Calculated properties

We ran PET-MAD-S 1.6 (machine-learned potential) on In4BAs4Sb [R3m] and found that its elastic constant C44 is 24.36 GPa, its Poisson's ratio (Hill average) is 0.331, its Vickers hardness (empirical estimate) is 3.236 GPa, its longitudinal speed of sound in a polycrystal is 3.910 km/s, its transverse speed of sound in a polycrystal is 1.965 km/s and its elastic Debye temperature is 219.6 K.
We ran PET-OMat-S (machine-learned potential) on KAgH₃ [I4/mmm, #139] and found that its elastic constant C44 is 17.71 GPa, its Poisson's ratio (Hill average) is 0.178, its longitudinal speed of sound in a polycrystal is 3.066 km/s, its transverse speed of sound in a polycrystal is 1.918 km/s and its elastic Debye temperature is 260.1 K.
When SrCaHf₂O₆ [P4/mmm, #123] is calculated with SevenNet-0 (machine-learned potential), the elastic constant C44 is 67.68 GPa, the Poisson's ratio (Hill average) is 0.272, the longitudinal speed of sound in a polycrystal is 6.464 km/s, the transverse speed of sound in a polycrystal is 3.620 km/s and the elastic Debye temperature is 497.5 K.
When tau-manganese aluminum is calculated with DFT-HSE06 (remark: doubtful), the elastic constant C44 is 88.99 GPa, the Poisson's ratio (Hill average) is 0.150, the longitudinal speed of sound in a polycrystal is 5.930 km/s, the transverse speed of sound in a polycrystal is 3.805 km/s and the elastic Debye temperature is 502.0 K.
We ran PET-OMat-S (machine-learned potential) on Sc2CrPd9 [P4/mmm] and found that its elastic constant C44 is 85.44 GPa, its Poisson's ratio (Hill average) is 0.309, its longitudinal speed of sound in a polycrystal is 4.703 km/s, its transverse speed of sound in a polycrystal is 2.473 km/s and its elastic Debye temperature is 329.0 K.
When LiRhSe₂ [P3̄m1, #164] is calculated with PET-OMAD-S (machine-learned potential), the elastic constant C44 is 25.59 GPa, the Poisson's ratio (Hill average) is 0.282, the longitudinal speed of sound in a polycrystal is 3.969 km/s, the transverse speed of sound in a polycrystal is 2.186 km/s and the elastic Debye temperature is 279.5 K.
We ran MACE-MPA-0 (machine-learned potential) on Zn2SiTe4 [I-42m] and found that its elastic constant C44 is 23.08 GPa, its Poisson's ratio (Hill average) is 0.273, its longitudinal speed of sound in a polycrystal is 3.130 km/s, its transverse speed of sound in a polycrystal is 1.749 km/s and its elastic Debye temperature is 184.2 K.
When Sr₄TaNbO₉ [P3c1, #158] is calculated with PET-OMat-S (machine-learned potential), the elastic constant C44 is 36.05 GPa, the Poisson's ratio (Hill average) is 0.312, the longitudinal speed of sound in a polycrystal is 5.252 km/s, the transverse speed of sound in a polycrystal is 2.744 km/s and the elastic Debye temperature is 364.7 K.
When Hg₄Zn₄Se₇Te [P3m1, #156] is calculated with Stillinger-Weber (force field), the elastic constant C44 is 17.04 GPa, the Poisson's ratio (Hill average) is 0.337, the longitudinal speed of sound in a polycrystal is 3.522 km/s, the transverse speed of sound in a polycrystal is 1.745 km/s and the elastic Debye temperature is 197.3 K.
When InGa₆N₄As₃ [R3m, #160] is calculated with PET-OMat-S (machine-learned potential), the elastic constant C44 is 39.01 GPa, the Poisson's ratio (Hill average) is 0.296, the Vickers hardness (empirical estimate) is 6.257 GPa, the longitudinal speed of sound in a polycrystal is 5.035 km/s, the transverse speed of sound in a polycrystal is 2.710 km/s and the elastic Debye temperature is 349.6 K.
When Ga₆As₅Sb [P3m1, #156] is calculated with GFN1-xTB (tight binding), the elastic constant C44 is 23.54 GPa, the Poisson's ratio (Hill average) is 0.307, the Vickers hardness (empirical estimate) is 3.763 GPa, the longitudinal speed of sound in a polycrystal is 4.199 km/s, the transverse speed of sound in a polycrystal is 2.215 km/s and the elastic Debye temperature is 252.4 K.
When MoReIrGe [F-43m] (on the lattice of MoMnIrGe) is calculated with DFT-r2SCAN, the elastic constant C44 is 42.47 GPa and the Poisson's ratio (Hill average) is 0.466.
When BeCdPb₂As₄ [I4̄, #82] is calculated with PET-OMAD-S (machine-learned potential), the elastic constant C44 is 28.25 GPa, the Poisson's ratio (Hill average) is 0.323, the longitudinal speed of sound in a polycrystal is 3.436 km/s, the transverse speed of sound in a polycrystal is 1.755 km/s and the elastic Debye temperature is 197.7 K.
When IrSF [P3m1, #156] is calculated with PET-MAD-S 1.6+D3(BJ) (machine-learned potential), the elastic constant C44 is 16.98 GPa and the Poisson's ratio (Hill average) is 0.268.
We ran GFN1-xTB (tight binding) on TiW₃S₄Se₄ [P3m1, #156] and found that its elastic constant C44 is 7.17 GPa and its Poisson's ratio (Hill average) is 0.287.
We ran PET-MAD-S 1.6+D3(BJ) (machine-learned potential) on SnZnTe2 [P3m1] and found that its elastic constant C44 is 8.37 GPa and its Poisson's ratio (Hill average) is 0.268.
When Li₂AgAsI₆ [R3̄, #148] is calculated with MACE-MPA-0 (machine-learned potential), the elastic constant C44 is 4.25 GPa, the Poisson's ratio (Hill average) is 0.319, the longitudinal speed of sound in a polycrystal is 2.306 km/s, the transverse speed of sound in a polycrystal is 1.190 km/s and the elastic Debye temperature is 123.3 K.
When Ta3Mo5 [P4/mmm] is calculated with EAM (force field), the elastic constant C44 is 102.2 GPa, the Poisson's ratio (Hill average) is 0.317, the longitudinal speed of sound in a polycrystal is 5.283 km/s, the transverse speed of sound in a polycrystal is 2.736 km/s and the elastic Debye temperature is 358.9 K.
We ran SevenNet-l3i5 (machine-learned potential) on Mn2FeZn3 [P4/mmm] (remark: not the ground state) and found that its elastic constant C44 is 67.14 GPa, its highest zone-centre vibration of the computed cell is 277.9 cm⁻¹, its Poisson's ratio (Hill average) is 0.324, its longitudinal speed of sound in a polycrystal is 4.706 km/s, its transverse speed of sound in a polycrystal is 2.402 km/s and its elastic Debye temperature is 336.9 K.
We ran PET-OMat-S (machine-learned potential) on CsRbPdSi₂ [P3m1, #156] and found that its elastic constant C44 is 1.94 GPa and its Poisson's ratio (Hill average) is 0.304.
When Cs₅CuO₂Te [P4/mmm, #123] is calculated with SevenNet-0 (machine-learned potential), the elastic constant C44 is 5.87 GPa, the Poisson's ratio (Hill average) is 0.315, the longitudinal speed of sound in a polycrystal is 2.485 km/s, the transverse speed of sound in a polycrystal is 1.292 km/s and the elastic Debye temperature is 127.7 K.
We ran DFT (LDA) on xenon [Fm3̄m, #225] (under 4 GPa) and found that its elastic constant C44 is 17.70 GPa and its Poisson's ratio (Hill average) is 0.307.
When ScLiIn₂ [P4/mmm, #123] is calculated with MACE-MPA-0 (machine-learned potential) (remark: doubtful: it relaxed to a cell whose proportions differ from the given one's by over 8%), the elastic constant C44 is 48.26 GPa, the Poisson's ratio (Hill average) is 0.276, the longitudinal speed of sound in a polycrystal is 3.835 km/s, the transverse speed of sound in a polycrystal is 2.132 km/s and the elastic Debye temperature is 253.4 K.
We ran DFT-PBEsol on HfNbMnFe [F-43m] and found that its elastic constant C44 is 61.66 GPa, its Poisson's ratio (Hill average) is 0.321, its longitudinal speed of sound in a polycrystal is 5.459 km/s, its transverse speed of sound in a polycrystal is 2.801 km/s and its elastic Debye temperature is 383.8 K.